Computed values

crystal & system & theory & remark & initial-state N 1s binding-energy shift from the perfect crystal (mean over 2 atoms 2.7 Å from the defect's centre, the lower in value of 2 sorts there) [eV] & initial-state N 1s binding-energy shift from the perfect crystal (mean over 2 atoms 2.7 Å from the defect's centre, the higher in value of 2 sorts there) [eV] & initial-state N 1s binding-energy shift from the perfect crystal (one atom 3.6 Å from the defect's centre) [eV] & initial-state N 1s binding-energy shift from the perfect crystal (mean over 2 atoms 4.1 Å from the defect's centre) [eV] \\
\hline
α-GaN & S at the N position next to interstitial F (S$_\text{N}$–F$_\text{i}$), defect charge of 0 & r2SCAN & such values missed their lab check & -0.35 & -0.23 & -0.46 & 0.13 \\